Calculated properties

formula & system & method & remark & result \\
\hline
CO adsorbed on Ni(111) & supercell area of 0.85 nm² & optB88-vdW//rev-vdW-DF2 & not checked against measurements; the surface itself rearranges; a forced packing, past saturation & mean energy of adsorption per adsorbed species at 16.5 nm⁻² (more negative = stronger binding, zero = unbound) -1.05 eV \\
NH3 adsorbed on Ru(10-11) & supercell area of 0.93 nm² & rev-vdW-DF2 & at best metastable in rev-vdW-DF2 & mean energy of adsorption per adsorbed species at 7.6 nm⁻² (more negative = stronger binding, zero = unbound) -0.66 eV \\
an adlayer of CO on Si-terminated hexagonal MoSi2(10-11) & 1.07 nm² cell & rev-vdW-DF2 & not checked against measurements; the surface itself rearranges; at best metastable in rev-vdW-DF2 & mean energy of adsorption per adsorbed species at 13.1 nm⁻² (more negative = stronger binding, zero = unbound) -0.56 eV \\
an adlayer of C2H4 on Si-terminated IrSi(011) (axes b < a < c) & 1.57 nm² cell & rev-vdW-DF2 & not checked against measurements & mean energy of adsorption per adsorbed species at 0.6 nm⁻² (more negative = stronger binding, zero = unbound) -1.16 eV; mean energy of adsorption per adsorbed species at 4.4 nm⁻² (more negative = stronger binding, zero = unbound) -1.29 eV; mean energy of adsorption per adsorbed species at 5.1 nm⁻² (more negative = stronger binding, zero = unbound) -1.31 eV \\
CO adsorbed on W(110) & supercell area of 1.14 nm² & optB88-vdW//rev-vdW-DF2 & a forced packing, past saturation & mean energy of adsorption per adsorbed species at 17.6 nm⁻² (more negative = stronger binding, zero = unbound) -1.01 eV \\
CH3(ads) layer on HfSi(210) (Si-term., b < c < a) & supercell area of 1.07 nm² & optB88-vdW//rev-vdW-DF2 & not checked against measurements; the surface itself rearranges; at best metastable in rev-vdW-DF2; a forced packing, past saturation & mean energy of adsorption per adsorbed species at 12.2 nm⁻² (more negative = stronger binding, zero = unbound) -1.42 eV \\
an adlayer of CO on Mo(110) & 1.12 nm² cell & optB88-vdW//rev-vdW-DF2 & a forced packing, past saturation; lies above a mixture of thinner and denser layers in rev-vdW-DF2 & mean energy of adsorption per adsorbed species at 15.2 nm⁻² (more negative = stronger binding, zero = unbound) -1.35 eV \\
CO(ads) layer on TiSi(210) (Si-term., b < c < a) & supercell area of 0.97 nm² & optB88-vdW//rev-vdW-DF2 & not checked against measurements & mean energy of adsorption per adsorbed species at 1.0 nm⁻² (more negative = stronger binding, zero = unbound) -1.35 eV; mean energy of adsorption per adsorbed species at 2.1 nm⁻² (more negative = stronger binding, zero = unbound) -1.37 eV; mean energy of adsorption per adsorbed species at 4.1 nm⁻² (more negative = stronger binding, zero = unbound) -1.34 eV; mean energy of adsorption per adsorbed species at 6.2 nm⁻² (more negative = stronger binding, zero = unbound) -1.33 eV; mean energy of adsorption per adsorbed species at 8.2 nm⁻² (more negative = stronger binding, zero = unbound) -1.30 eV; mean energy of adsorption per adsorbed species at 9.2 nm⁻² (more negative = stronger binding, zero = unbound) -1.23 eV \\
surface-bound NO on the mixed Co/Si-terminated (100) plane of CoSi & supercell area of 1.17 nm² & r2SCAN+rVV10//rev-vdW-DF2 & not checked against measurements; lies above a mixture of thinner and denser layers in rev-vdW-DF2; the slab's lower magnetic state isn't used & mean energy of adsorption per adsorbed species at 11.9 nm⁻² (more negative = stronger binding, zero = unbound) -1.50 eV \\
adlayer of CH3 on the Al termination of Al3Ti(110) & supercell area of 1.4 nm² & r2SCAN+rVV10//rev-vdW-DF2 & not checked against measurements & mean energy of adsorption per adsorbed species at 0.7 nm⁻² (more negative = stronger binding, zero = unbound) -1.76 eV; mean energy of adsorption per adsorbed species at 4.3 nm⁻² (more negative = stronger binding, zero = unbound) -1.81 eV; mean energy of adsorption per adsorbed species at 5.7 nm⁻² (more negative = stronger binding, zero = unbound) -1.78 eV \\
an adlayer of CO on Si-terminated NiSi2(111) & 1.15 nm² cell & optB88-vdW//rev-vdW-DF2 & not checked against measurements; at best metastable in rev-vdW-DF2 & mean energy of adsorption per adsorbed species at 7.8 nm⁻² (more negative = stronger binding, zero = unbound) -0.32 eV; mean energy of adsorption per adsorbed species at 9.5 nm⁻² (more negative = stronger binding, zero = unbound) -0.34 eV \\
an adlayer of C6H6 on Mo/N-terminated β-Mo2N(001) & 1.08 nm² cell & RPBE//rev-vdW-DF2 & not checked against measurements; at best metastable in rev-vdW-DF2 & mean energy of adsorption per adsorbed species at 2.8 nm⁻² (more negative = stronger binding, zero = unbound) 0.17 eV \\
NH3 adlayer on Si-terminated C54-TiSi2(111) & supercell area of 1.36 nm² & rev-vdW-DF2 & not checked against measurements; the surface itself rearranges; at best metastable in rev-vdW-DF2; a forced packing, past saturation & mean energy of adsorption per adsorbed species at 5.1 nm⁻² (more negative = stronger binding, zero = unbound) -0.25 eV \\
CO adsorbed on Rh(111) & supercell area of 1.01 nm² & r2SCAN+rVV10//rev-vdW-DF2 & the slab's lower magnetic state isn't used & mean energy of adsorption per adsorbed species at 1.0 nm⁻² (more negative = stronger binding, zero = unbound) -2.30 eV; mean energy of adsorption per adsorbed species at 4.0 nm⁻² (more negative = stronger binding, zero = unbound) -2.26 eV; mean energy of adsorption per adsorbed species at 6.0 nm⁻² (more negative = stronger binding, zero = unbound) -2.22 eV; mean energy of adsorption per adsorbed species at 7.9 nm⁻² (more negative = stronger binding, zero = unbound) -2.19 eV; mean energy of adsorption per adsorbed species at 9.9 nm⁻² (more negative = stronger binding, zero = unbound) -2.13 eV; mean energy of adsorption per adsorbed species at 11.9 nm⁻² (more negative = stronger binding, zero = unbound) -2.07 eV \\
NO adlayer on the N-terminated ε-TaN(10-11) surface & supercell area of 1.12 nm² & r2SCAN+rVV10//rev-vdW-DF2 & not checked against measurements; may be too high, as it was run without spin & mean energy of adsorption per adsorbed species at 0.9 nm⁻² (more negative = stronger binding, zero = unbound) -4.65 eV; mean energy of adsorption per adsorbed species at 1.8 nm⁻² (more negative = stronger binding, zero = unbound) -4.64 eV; mean energy of adsorption per adsorbed species at 2.7 nm⁻² (more negative = stronger binding, zero = unbound) -4.55 eV; mean energy of adsorption per adsorbed species at 3.6 nm⁻² (more negative = stronger binding, zero = unbound) -4.44 eV \\
adlayer of C6H6 on Al-terminated γ-TiAl(110) & supercell area of 1.37 nm² & RPBE//rev-vdW-DF2 & not checked against measurements & mean energy of adsorption per adsorbed species at 0.7 nm⁻² (more negative = stronger binding, zero = unbound) 0.19 eV; mean energy of adsorption per adsorbed species at 1.5 nm⁻² (more negative = stronger binding, zero = unbound) 0.20 eV; mean energy of adsorption per adsorbed species at 2.2 nm⁻² (more negative = stronger binding, zero = unbound) 0.19 eV; mean energy of adsorption per adsorbed species at 2.9 nm⁻² (more negative = stronger binding, zero = unbound) 0.21 eV \\
adlayer of COD on Ir(211) & 1.82 nm² cell, cod: 1,5-cyclooctadiene & r2SCAN+rVV10//rev-vdW-DF2 & not checked against measurements & mean energy of adsorption per adsorbed species at 0.5 nm⁻² (more negative = stronger binding, zero = unbound) -3.80 eV; mean energy of adsorption per adsorbed species at 1.1 nm⁻² (more negative = stronger binding, zero = unbound) -3.76 eV; mean energy of adsorption per adsorbed species at 1.6 nm⁻² (more negative = stronger binding, zero = unbound) -3.52 eV; mean energy of adsorption per adsorbed species at 2.2 nm⁻² (more negative = stronger binding, zero = unbound) -3.33 eV; mean energy of adsorption per adsorbed species at 2.7 nm⁻² (more negative = stronger binding, zero = unbound) -2.77 eV; mean energy of adsorption per adsorbed species at 3.3 nm⁻² (more negative = stronger binding, zero = unbound) -2.39 eV \\
an adlayer of NH3 on N/Ti-terminated TiN(100) & 1.07 nm² cell & r2SCAN+rVV10//rev-vdW-DF2 & not checked against measurements & mean energy of adsorption per adsorbed species at 0.9 nm⁻² (more negative = stronger binding, zero = unbound) -0.93 eV; mean energy of adsorption per adsorbed species at 3.7 nm⁻² (more negative = stronger binding, zero = unbound) -0.87 eV; mean energy of adsorption per adsorbed species at 5.6 nm⁻² (more negative = stronger binding, zero = unbound) -0.85 eV; mean energy of adsorption per adsorbed species at 7.5 nm⁻² (more negative = stronger binding, zero = unbound) -0.77 eV; mean energy of adsorption per adsorbed species at 11.2 nm⁻² (more negative = stronger binding, zero = unbound) -0.58 eV \\
an adlayer of CO on Si-terminated PtSi(011) (axes b < a < c) & 1.58 nm² cell & RPBE//rev-vdW-DF2 & not checked against measurements; at best metastable in rev-vdW-DF2; lies above a mixture of thinner and denser layers in rev-vdW-DF2 & mean energy of adsorption per adsorbed species at 10.1 nm⁻² (more negative = stronger binding, zero = unbound) 0.14 eV \\
adlayer of CH3 on the Si termination of Mo5Si3(110) & supercell area of 1.01 nm² & r2SCAN+rVV10//rev-vdW-DF2 & not checked against measurements & mean energy of adsorption per adsorbed species at 1.0 nm⁻² (more negative = stronger binding, zero = unbound) -2.26 eV; mean energy of adsorption per adsorbed species at 3.0 nm⁻² (more negative = stronger binding, zero = unbound) -2.25 eV; mean energy of adsorption per adsorbed species at 6.0 nm⁻² (more negative = stronger binding, zero = unbound) -2.23 eV; mean energy of adsorption per adsorbed species at 7.0 nm⁻² (more negative = stronger binding, zero = unbound) -2.17 eV; mean energy of adsorption per adsorbed species at 9.0 nm⁻² (more negative = stronger binding, zero = unbound) -2.05 eV; mean energy of adsorption per adsorbed species at 9.9 nm⁻² (more negative = stronger binding, zero = unbound) -1.90 eV \\
an adlayer of cod on Pt(111) & 1.69 nm² cell, cod: 1,5-cyclooctadiene & optB88-vdW//rev-vdW-DF2 & not checked against measurements; at best metastable in rev-vdW-DF2; a forced packing, past saturation & mean energy of adsorption per adsorbed species at 4.7 nm⁻² (more negative = stronger binding, zero = unbound) 0.28 eV \\
adlayer of tmeda on Ni-terminated δ-Ni2Si(100) (axes b < a < c) & 1.05 nm² cell, tmeda: tetramethylethylenediamine & rev-vdW-DF2 & not checked against measurements & mean energy of adsorption per adsorbed species at 1.0 nm⁻² (more negative = stronger binding, zero = unbound) -2.47 eV; mean energy of adsorption per adsorbed species at 1.9 nm⁻² (more negative = stronger binding, zero = unbound) -1.76 eV; mean energy of adsorption per adsorbed species at 2.9 nm⁻² (more negative = stronger binding, zero = unbound) -1.17 eV \\
surface-bound NH3 on the mixed Al/Ir-terminated (110) plane of IrAl & supercell area of 1.02 nm² & optB88-vdW//rev-vdW-DF2 & not checked against measurements; at best metastable in rev-vdW-DF2 & mean energy of adsorption per adsorbed species at 7.8 nm⁻² (more negative = stronger binding, zero = unbound) -0.39 eV \\
C6H6 overlayer on CsCl-structured RuSi(110) with both Ru and Si exposed & supercell area of 0.97 nm² & rev-vdW-DF2 & not checked against measurements; at best metastable in rev-vdW-DF2; a forced packing, past saturation & mean energy of adsorption per adsorbed species at 3.1 nm⁻² (more negative = stronger binding, zero = unbound) 0.16 eV; mean energy of adsorption per adsorbed species at 4.1 nm⁻² (more negative = stronger binding, zero = unbound) 1.07 eV \\